Calculated properties

## reaction Ti(N(CH3)2)2(NH3)Cl2* → Ti(N(CH3)2)2(NH2)Cl2* + H* on N/Ti-terminated TiN(100)
harmonic transition-state theory on optB88-vdW//rev-vdW-DF2 results
remark: the same calculation in rev-vdW-DF2 missed its lab check on barriers
log10 of the forward rate constant in s⁻¹ (200 °C): -1.3
log10 of the forward rate constant in s⁻¹ (300 °C): 1.1
log10 of the forward rate constant in s⁻¹ (400 °C): 2.7
log10 of the backward rate constant in s⁻¹ (300 °C, per site at unit coverages): 3.4

## reaction CoCp(CO)2* → CoCp(CO)* + CO* on Co/Si-terminated CoSi(100) precovered with 5.1 I per nm², periodic surface cell of 1.56 square nanometres
harmonic transition-state theory on RPBE//rev-vdW-DF2 results
remark: may be too fast, as any rise to the separated fragments isn't counted; the reactant is unbound in this method, so this means little
log10 of the forward rate constant in s⁻¹ (200 °C): 7.0
log10 of the forward rate constant in s⁻¹ (300 °C): 8.0
log10 of the forward rate constant in s⁻¹ (400 °C): 8.7

## formation of HCO* and OH* from HCOOH* on molybdenum (110) precovered with C6H6 at an areal density of 1.7 × 10¹⁴ cm⁻², periodic surface cell of 1.75 square nanometres
harmonic transition-state theory on RPBE//rev-vdW-DF2 results
log10 of the forward rate constant in s⁻¹ (200 °C): 11.6
log10 of the forward rate constant in s⁻¹ (300 °C): 11.9
log10 of the forward rate constant in s⁻¹ (400 °C): 12.2
log10 of the backward rate constant in s⁻¹ (300 °C, per site at unit coverages): 0.4

## the reaction CHCHNCH* → CHCHN* + CH* on Al-terminated NiAl(100)
harmonic transition-state theory on optB88-vdW//rev-vdW-DF2 results
remark: the same calculation in rev-vdW-DF2 missed its lab check on barriers
log10 of the forward rate constant in s⁻¹ (200 °C): 7.0
log10 of the forward rate constant in s⁻¹ (300 °C): 8.1
log10 of the forward rate constant in s⁻¹ (400 °C): 8.9
log10 of the backward rate constant in s⁻¹ (300 °C, per site at unit coverages): -2.9